Calculated properties

[ωB97M-V//ωB97X-D3(BJ)] gas-phase dissociative ionization e⁻ + ZnEt(OH) → ZnEt⁺ + OH + 2 e⁻ (remark: not checked against measurements): reaction threshold energy from thermochemistry at 0 K = 11.29 eV
[CCSD(T)//ωB97X-D3(BJ)] gas-phase dissociative electron attachment e⁻ + nHexNH2 → NH2CH2CH2CH2CH2 + C2H5⁻, parent molecule: hexylamine (remark: not checked against measurements): reaction threshold energy from thermochemistry at 0 K = 3.97 eV
[PBE0-D3(BJ)//ωB97X-D3(BJ)] gas-phase ion-pair formation e⁻ + AlCl2(OtBu) → AlCl2⁻ + OtBu⁺ (rearranged) + e⁻ (remark: not checked against measurements): reaction threshold energy from thermochemistry at 0 K = 8.35 eV
[ωB97M-V//ωB97X-D3(BJ)] gas-phase electron-impact dissociative ionization Si(SiH₃)₂ + e⁻ → SiH₃⁺ + Si(SiH₃) + 2e⁻ (remark: not checked against measurements): reaction threshold energy from thermochemistry at 0 K = 10.71 eV
[r2SCAN-D4//ωB97X-D3(BJ)] gas-phase dissociative ionization e⁻ + BCl2(OPh) → BCl(OPh) + Cl⁺ + 2 e⁻ (remark: not checked against measurements): reaction threshold energy from thermochemistry at 0 K = 18.03 eV
[PBE0-D3(BJ)//ωB97X-D3(BJ)] the gas-phase dissociative ionization e⁻ + Mo(NtBu)Me2 → Mo(NtBu)Me⁺ + CH3 + 2 e⁻ (remark: not checked against measurements): reaction threshold energy from thermochemistry at 0 K = 8.91 eV
[B2GP-PLYP-D3(BJ)//ωB97X-D3(BJ)] gas-phase dissociative ionization e⁻ + GaMe2(NMe2) → GaMe(NMe2)⁺ + CH3 + 2 e⁻ (remark: not checked against measurements): reaction threshold energy from thermochemistry at 0 K = 9.27 eV
[r2SCAN-D4//ωB97X-D3(BJ)] dissociative ionization of gas-phase InF₂(NH₂) by electron impact to give InF(NH₂)⁺ + F + 2e⁻ (remark: not checked against measurements): reaction threshold energy from thermochemistry at 0 K = 12.37 eV
[PBE0-D3(BJ)//ωB97X-D3(BJ)] gas-phase dissociative electron attachment e⁻ + AlH2(SiMe3) → AlH(SiMe3)⁻ + H (remark: not checked against measurements): reaction threshold energy from thermochemistry at 0 K = 2.15 eV
[ωB97M-V//ωB97X-D3(BJ)] gas-phase dissociative ionization e⁻ + InMe(NHtBu) → In(NHtBu)⁺ + CH3 + 2 e⁻ (remark: not checked against measurements): reaction threshold energy from thermochemistry at 0 K = 7.97 eV
[CCSD(T)//ωB97X-D3(BJ)] gas-phase dissociative ionization e⁻ + MoMe(CO) → MoMe + CO⁺ + 2 e⁻ (remark: not checked against measurements): reaction threshold energy from thermochemistry at 0 K = 14.92 eV
[r2SCAN-D4//ωB97X-D3(BJ)] gas-phase electron-impact dissociative ionization VO(OH) + e⁻ → OH⁺ + VO + 2e⁻ (remark: not checked against measurements): reaction threshold energy from thermochemistry at 0 K = 17.25 eV
[r2SCAN-D4//ωB97X-D3(BJ)] gas-phase dissociative electron attachment e⁻ + C3H8 → nPr + H⁻, parent molecule: propane (remark: not checked against measurements): reaction threshold energy from thermochemistry at 0 K = 3.38 eV
[PBE0-D3(BJ)//ωB97X-D3(BJ)] gas-phase dissociative ionization e⁻ + TeH(tBu) → Te(tBu)⁺ + H + 2 e⁻ (remark: not checked against measurements): reaction threshold energy from thermochemistry at 0 K = 10.55 eV
[r2SCAN-D4//ωB97X-D3(BJ)] gas-phase ion-pair formation e⁻ + ZnHMe → ZnH⁺ + CH3⁻ + e⁻ (remark: not checked against measurements): reaction threshold energy from thermochemistry at 0 K = 11.15 eV
[CCSD(T)//ωB97X-D3(BJ)] reaction CH₃CF₂CH₃(g) + e⁻ → CH₃CFCH₃⁺(g) + F⁻(g) + e⁻, parent molecule: 2,2-difluoropropane (remark: not checked against measurements): reaction threshold energy from thermochemistry at 0 K = 9.02 eV